LaGeS3 in P21/c by r2SCAN → elastic constant (C46) -0.1 GPa
BiIn3Mg4 in #51 by r2SCAN → colour CIELAB (L*) 90, colour CIELAB (a*) 1, colour CIELAB (b*) -3, colour CIELAB (C*) 3
In6CdK in #123 by r2SCAN → electrons per atom (filled shells, In 5p) 2.1, band centre from the Fermi level (filled shells, In 5p) -2.86 eV
NaNp2F8 in C2/m by r2SCAN → formation energy -3.92 eV per atom
In4Sr4Ba5 in #87 by r2SCAN → density 4.39 g/cm³
Y4Si2O7S3 in #141 by r2SCAN+SOC → valence spin splitting 0.00 meV, valence spin splitting coefficient α 0.00 eV Å, conduction spin splitting 0.00 meV, conduction spin splitting coefficient α 0.00 eV Å
SrLa3Rh4O12 in Pm by r2SCAN → elastic constant (C46) -2.7 GPa
MgRh2Ga2 in P4/mbm by r2SCAN → mean Bader charge (Mg) 1.59 e, mean Bader charge (Rh) -1.08 e, mean Bader charge (Ga) 0.28 e
RbKB2H8 in #166 by r2SCAN → distance to the next valence band 0.00 eV
CsPuSiS4 in P-1 by r2SCAN+rVV10 → effective density of valence states at 300 K 1.2e+21 per cm³, distance to the next valence band of its spin 0.00 eV, distance to the valence top of the other spin 1.13 eV
La2NiAs2 in P63/mmc by r2SCAN → states at the Fermi level 0.19 per eV per atom
SnAuSc4N2 in #187 by r2SCAN → permittivity at 633 nm (ε1) -4.5, permittivity at 633 nm (ε2) 12
Co4ErB4 in #137 by r2SCAN (remark: metallic, and in good metals electrons carry most of the heat) → bulk over shear modulus 2.03, longitudinal sound speed 6.77 km/s, transverse sound speed 3.69 km/s, mean sound speed 4.11 km/s, Debye temperature 579 K, minimum lattice thermal conductivity 1.8 W/(m K)
SrFe3O13P3 in #11 by r2SCAN+U → mean Bader basin volume (Sr) 16.9 Å³, mean Bader basin volume (Fe) 8.2 Å³, mean Bader basin volume (P) 2.8 Å³, mean Bader basin volume (O) 15.2 Å³
HAs2PO6 in #14 by r2SCAN+rVV10 → electron mass (at 11° from c) 0.75 m_e, electron mass (at 11° from the normal to the bc plane) 1.4 m_e, electron mass (along b) 4.1 m_e
Fe4CoRhSi2 in P-4m2 by r2SCAN → net magnetic moment 1.29 μB per atom
NiCo in #164 by r2SCAN → colour CIELAB (L*) 86, colour CIELAB (a*) 0.00, colour CIELAB (b*) 1, colour CIELAB (C*) 1
PuO2H2Cl in #11 by r2SCAN → theoretical least direct gap 0.77 eV, theoretical band gap with spin-orbit coupling 0.51 eV
ZnRh3Sc2 in #164 by r2SCAN → permittivity at 633 nm (ε1) -3.4, permittivity at 633 nm (ε2) 16
Hf2NiYN4 in #63 by r2SCAN → formation energy -1.54 eV per atom
RhCaLi2F8 in #65 by r2SCAN → formation energy -2.80 eV per atom
YPd2Ge in Pnma by r2SCAN → permittivity at 633 nm (ε1) 1.8, permittivity at 633 nm (ε2) 23
TlRb2As in #11 by r2SCAN+rVV10 shifted to the HSE06 gap → refractive index at 589 nm (along b) 2.82, refractive index at 589 nm (at 6° from c) 2.78, refractive index at 589 nm (nearly perpendicular to the bc plane) 2.92
KNbSe2 in P63/mmc by r2SCAN → theoretical least direct gap 1.19 eV